{"formula": "KMnCl3", "sg": "I4/mcm, No. 140", "xc": "hybrid DFT (HSE06)", "calculated largest gap near EF [eV]": 5.486, "calculated E_LUMO − E_HOMO [eV]": 5.486, "maximum site-projected spin moment [μB]": 4.592, "experimental value": "KMnCl3 (α, Pnma): ordered moment = 4.6 μB (for Mn)"}
{"formula": "Ac2MnO2Se2", "sg": "P-1", "case": "neutral Se vacancy, 28-atom cell", "xc": "RS-DDH", "calculated largest gap near EF [eV]": 1.313, "calculated E_LUMO − E_HOMO [eV]": 1.253, "cell spin magnetic moment [μB]": 0.000, "maximum site-projected spin moment [μB]": 4.219}
{"formula": "ReO2F3", "sg": "P2_1/c, No. 14", "xc": "rVV10", "calculated largest gap near EF [eV]": 3.511, "calculated E_LUMO − E_HOMO [eV]": 3.511}
{"formula": "Zr3S2Se4", "case": "neutral Se-site vacancy (VSe) (site 2 of 2) in a sheet, supercell of 27 atoms", "xc": "DFT (r2SCAN)", "calculated largest gap near EF [eV]": 1.365, "calculated E_LUMO − E_HOMO [eV]": 0.000}
{"formula": "SbTe", "sg": "P-3m1, No. 164", "xc": "B1WC", "remark": "doubtful", "calculated largest gap near EF [eV]": 0.441, "calculated E_LUMO − E_HOMO [eV]": 0.441}
{"formula": "K2HgSnSe4", "sg": "I-42m, No. 121", "xc": "LC-ωPBE", "calculated largest gap near EF [eV]": 7.203, "calculated E_LUMO − E_HOMO [eV]": 7.203, "experimental value": "K2HgSnSe4 (tetragonal): band gap = 2.01 eV"}
{"formula": "B8N3P4As", "sg": "Pmm2, No. 25", "case": "neutral B-on-As antisite defect (BAs), supercell of 64 atoms", "xc": "hybrid DFT (HSE06)", "calculated largest gap near EF [eV]": 0.641, "calculated E_LUMO − E_HOMO [eV]": 0.641}
{"formula": "Sc2BiSbTe6", "sg": "Cm, No. 8", "case": "neutral Sc-site vacancy (VSc) (site 1 of 2), supercell of 30 atoms", "xc": "r²SCAN+D3(BJ)-ATM", "remark": "doubtful: the moment doesn't fit the electron count, so bands are partly filled on this k-mesh", "calculated largest gap near EF [eV]": 0.703, "calculated E_LUMO − E_HOMO [eV]": 0.000}
{"formula": "LT-TiPtGe", "case": "Lu-on-Ti substitution (LuTi), on 1 of 8 sublattice sites", "xc": "hybrid DFT (HSE06)", "calculated largest gap near EF [eV]": 1.349, "calculated E_LUMO − E_HOMO [eV]": 0.000}
{"formula": "MgScAlO4", "sg": "Imma", "case": "neutral F interstitial, 28-atom cell", "xc": "DD-RSH-CAM", "calculated largest gap near EF [eV]": 5.487, "calculated E_LUMO − E_HOMO [eV]": 5.487, "cell spin magnetic moment [μB]": 1, "maximum site-projected spin moment [μB]": 0.526}
{"formula": "MgAl2O4 spinel", "case": "Ni-on-Mg substitution (NiMg), on 1 of 8 sublattice sites", "xc": "hybrid DFT (HSE06)", "remark": "doubtful", "calculated largest gap near EF [eV]": 4.544}
{"formula": "Ba2Ag2SeTeF2", "sg": "P4mm, No. 99", "xc": "hybrid DFT (HSE06)", "calculated largest gap near EF [eV]": 2.243, "calculated E_LUMO − E_HOMO [eV]": 2.243}